Simulation summary

When Rb2CdNp3O12 (P-1) is calculated with r2SCAN+U, the formation enthalpy is -2.45 eV/atom.
We ran r2SCAN+rVV10 on tellurium (R-3) and found that its formation enthalpy is 0.02 eV/atom. Experimentally, Te (amorphous) has a formation enthalpy of 2.7 kcal/mol, or 0.117 eV/atom (298 K, relative to crystalline Te).
When potassium thallium bromide (K4TlBr5) (I4/m) is calculated with r2SCAN+rVV10, the formation enthalpy is -1.77 eV/atom.
When Tl4PbBr6 (R-3c) is calculated with r2SCAN+rVV10, the formation enthalpy is -0.96 eV/atom.
We ran r2SCAN+rVV10 on C22H18Br4O4 (C2/m) and found that its formation enthalpy is -0.15 eV/atom.
When Mn3CuAl4 (Pmmm) is calculated with r2SCAN meta-GGA, the formation enthalpy is -0.29 eV/atom.
We ran r2SCAN meta-GGA on Fe3Sn2S2 (R-3m) and found that its formation enthalpy is -0.20 eV/atom.
When SrCa7Mg5 (Imm2) is calculated with r2SCAN meta-GGA, the formation enthalpy is -0.03 eV/atom.
When Ca2NiRh (R3m) is calculated with r2SCAN+rVV10, the formation enthalpy is -0.20 eV/atom.
When the Ca-Pd-Zn compound CaPd6Zn5 (Cmmm) is calculated with r2SCAN meta-GGA, the formation enthalpy is -0.57 eV/atom.
When VAlGe (Fdd2) is calculated with r2SCAN meta-GGA, the formation enthalpy is -0.26 eV/atom.
We ran r2SCAN meta-GGA on lanthanum bismuth oxide (LaBiO4) (I41/a) and found that its formation enthalpy is -2.15 eV/atom.
When C16H14Cl2CuN4S2 (P21/c) is calculated with r2SCAN+rVV10, the formation enthalpy is -0.05 eV/atom.
When ScPd4Sb (C2/m) is calculated with r2SCAN meta-GGA, the formation enthalpy is -0.70 eV/atom.
When CuSnAsS4 (Imma) is calculated with r2SCAN meta-GGA, the formation enthalpy is -0.31 eV/atom.
When the Mo-Cr-Ni compound MoCr2Ni9 (P4/mmm) is calculated with r2SCAN meta-GGA, the formation enthalpy is 0.02 eV/atom.
When the Ca-Al-Sn compound Ca6Al2Sn (Immm) is calculated with r2SCAN meta-GGA, the formation enthalpy is -0.33 eV/atom.
When Sc3TiAs4 (Cmmm) is calculated with r2SCAN meta-GGA, the formation enthalpy is -1.43 eV/atom.
When C16H16BrNO5 (P21) is calculated with r2SCAN+rVV10, the formation enthalpy is -0.23 eV/atom.
We ran r2SCAN+rVV10 on La6PTe3S2 (C2/m) and found that its formation enthalpy is -2.08 eV/atom.
We ran r2SCAN meta-GGA on the Hf-Ti-In compound Hf4TiIn (C2/m) and found that its formation enthalpy is -0.05 eV/atom.
We ran r2SCAN meta-GGA on the Ni-Pd-Sn compound Ni2PdSn4 (R-3m) and found that its formation enthalpy is -0.26 eV/atom.
We ran r2SCAN meta-GGA on sodium lithium cerium oxide (Na3LiCe2O6) (C2/m) and found that its formation enthalpy is -2.68 eV/atom.
When the Ba-Mg-Au compound Ba3Mg7Au4 (C2/m) is calculated with r2SCAN meta-GGA, the formation enthalpy is -0.47 eV/atom.